Computed values

Task: estimate the r²SCAN result for In2Al4N3Sb3 (P3m1, trigonal).
Answer: near-Fermi-level density of states (DOS, window half-width ≈ 0.4 eV) 0.323 states/eV per atom

Task: estimate the PET-OMat-S (machine-learned potential) result for Ni6PtPd (Fm-3m, cubic).
Answer: lowest zone-center optical phonon frequency (negative if imaginary) 89.62 cm^-1

Q: What does rev-vdW-DF2 give for V5CrRu4 (P4/mmm)?
A: The near-Fermi-level density of states (DOS, window half-width ≈ 0.2 eV) is 1.234 states/eV per atom.

Q: What does PBEsol give for Ca2AsH (P4/nmm, tetragonal) (at the lattice parameters of Ca2SbH)?
A: The GH is 22.13 GPa, the Hill-averaged Young's modulus is 52.72 GPa, the elastic modulus C11 is 49.27 GPa, the elastic modulus C12 is 26.53 GPa and the elastic modulus C13 is 8.45 GPa.

Q: What does LDA (VWN) give for SnReS2Se2 (P-3m1, trigonal)?
A: The net magnetic moment μ is 0.1 μB per atom.

Task: estimate the PET-MAD-S 1.6 (machine-learned potential) result for GaAl3P2Sb2 (Amm2, orthorhombic).
Answer: GH 35.73 GPa, Hill-averaged Young's modulus 90.10 GPa, νH 0.261, empirically estimated Vickers hardness 5.396 GPa, polycrystalline P-wave velocity 5.357 km s⁻¹ and polycrystalline shear wave velocity 3.047 km s⁻¹

Q: What does PBEsol give for B7N4P3 (I-4m2, tetragonal) (+2% uniaxial deformation along [100])?
A: The effective mass of electrons is 0.32 mₑ.

Q: What does PBEsol give for Re5Ni (P4/mmm, tetragonal)?
A: The near-Fermi-level density of states (DOS, window half-width ≈ 0.2 eV) is 1.007 states/eV per atom.

Q: What does SevenNet-0 (machine-learned potential) give for Ti3Si4C7 (R3m, rhombohedral)?
A: The formation energy from the elements is -0.2 eV/atom.

Task: estimate the r2SCAN+rVV10 result for MgBi2Te4 (R-3m).
Answer: volume 33 Å³/atom

Q: What does LAK give for Cs2PdTe2 (Immm, orthorhombic)?
A: The hole effective mass (harmonic mean over directions) is 0.760 mₑ.

Q: What does BEEF-vdW give for CrTi2Te4 (C2/m, monoclinic) (UUD spin structure)?
A: The near-Fermi-level density of states (DOS, window half-width ≈ 0.4 eV) is 0.822 states/eV per atom, the spin polarization ratio near the Fermi energy is 6.07 % and the maximum atom-resolved spin moment is 3.520 μ_B.